DFT results

CH3OH(ads) → CH3O(ads) + H(ads) on Mo(321) at a N(CH3)2 precoverage of 3.6 nm⁻², surface cell area 1.11 nm² by RPBE//rev-vdW-DF2 (remark: any barrier to entering the layer is left out) → transition-state energy referenced to the vapor-phase reactant 0.99 eV
the reaction N2H4* → NH2NH* + H* on Ru(0001) precovered with 2.9 CH2CHCH2 per nm², 1.02 nm² cell by r2SCAN+rVV10//rev-vdW-DF2 (remark: the same calculation in rev-vdW-DF2 missed its lab check on clean surfaces' barriers; any barrier to entering the layer is left out) → transition-state energy referenced to the vapor-phase reactant -0.52 eV
dissociation of adsorbed Ni(CO)4 into adsorbed Ni(CO)3 and CO on the Al/Ni-terminated NiAl(110) surface already bearing 4.3 CO per nm², surface cell area 0.94 nm² by rev-vdW-DF2 (remark: this method missed its lab check on clean surfaces' barriers; any barrier to entering the layer is left out) → transition-state energy referenced to the vapor-phase reactant -1.40 eV
the reaction SiHCl3* → SiHCl2* + Cl* on Si-terminated NbSi2(10-12) precovered with 16.3 F per nm², 1.53 nm² cell by RPBE//rev-vdW-DF2 (remark: the layer has a lower arrangement that the search missed; the barrier may be too high, as the path starts above the reactants' lowest state; the surface itself rearranges; the layer rearranges into a higher form than its reference, and a lower one may exist; may include a further rebuilding of the surface) → transition-state energy referenced to the vapor-phase reactant 5.76 eV
AlI2–I bond-breaking step AlI3* → AlI2* + I* on Al-terminated Al3Ti(110) with 3.6 N(CH3)2 nm⁻² preadsorbed, surface cell area 1.4 nm² by optB88-vdW//rev-vdW-DF2 (remark: the same calculation in rev-vdW-DF2 missed its lab check on clean surfaces' barriers; the barrier may be too high, as the path starts above the reactants' lowest state; the saddle has no imaginary mode on a rigid slab; the layer rearranges into a higher form than its reference, and a lower one may exist) → transition-state energy referenced to the vapor-phase reactant -0.45 eV, transition-state destabilisation relative to the clean surface, both energies referenced to the gas (positive = less stable) 1.92 eV
CH3CH2OH* → CH2CH2OH* + H* step on the (111) facet of Ir precovered with 1.9 hfac per nm², 1.61 nm² cell, hfac: hexafluoroacetylacetonate by r2SCAN+rVV10//rev-vdW-DF2 (remark: the same calculation in rev-vdW-DF2 missed its lab check on clean surfaces' barriers; any barrier to entering the layer is left out) → transition-state energy referenced to the vapor-phase reactant -0.80 eV
reaction MoH2Cp2* → MoH2(cyclo[CCHCHCHCH])(Cp)* + H* on Si-terminated tetragonal MoSi2(112) precovered with 7.3 H per nm², surface cell area 1.65 nm² by rev-vdW-DF2 (remark: this method missed its lab check on clean surfaces' barriers) → transition-state energy referenced to the vapor-phase reactant -0.30 eV
the reaction Ni(iPr-amd)2* → Ni(iPr-amd)* + iPr-amd* on Ni/Si-terminated NiSi(111) precovered with 3.9 CH3 per nm², 1.54 nm² cell, iPr-amd: N,N'-diisopropylacetamidinate by r2SCAN+rVV10//rev-vdW-DF2 (remark: the same calculation in rev-vdW-DF2 missed its lab check on clean surfaces' barriers; the surface itself rearranges; the layer rearranges into a higher form than its reference, and a lower one may exist; a lower path may have been missed; any barrier to entering the layer is left out) → transition-state energy referenced to the vapor-phase reactant -0.96 eV
the reaction AlH3(N(CH3)3)* → AlH2(N(CH3)3)* + H* on Rh(111) precovered with 1.9 acac per nm², 1.57 nm² cell, acac: acetylacetonate by RPBE//rev-vdW-DF2 (remark: the top lies below the separated reactants or products) → transition-state energy referenced to the vapor-phase reactant -2.14 eV
reaction Sc(acac)3* → Sc(CH3C(O)CHC(CH2)O)(acac)2* + H* on Al/Sc-terminated Al3Sc(111) precovered with 10.3 Sc per nm², 2.03 nm² cell, acac: acetylacetonate by r2SCAN+rVV10//rev-vdW-DF2 (remark: the same calculation in rev-vdW-DF2 missed its lab check on clean surfaces' barriers; the surface itself rearranges) → transition-state energy referenced to the vapor-phase reactant -11.53 eV
reaction Ru(EtCp)2* → Ru(cyclo[C(CHCH3)CHCHCHCH])(EtCp)* + H* on Al-terminated RuAl(100) precovered with 1.9 CH3CH(CH2)CH3 per nm², surface cell area 1.61 nm² by RPBE//rev-vdW-DF2 (remark: any barrier to entering the layer is left out) → transition-state energy referenced to the vapor-phase reactant 1.86 eV
reaction Al(N(CH3)2)3* → Al(N(CH3)2)2* + N(CH3)2* on Al-terminated θ-CuAl2(001) precovered with 2.2 dmap per nm², 1.83 nm² cell, dmap: 1-dimethylamino-2-propoxide by rev-vdW-DF2 (remark: this method missed its lab check on clean surfaces' barriers; the surface itself rearranges; the layer rearranges into a higher form than its reference, and a lower one may exist; any barrier to entering the layer is left out) → transition-state energy referenced to the vapor-phase reactant -0.10 eV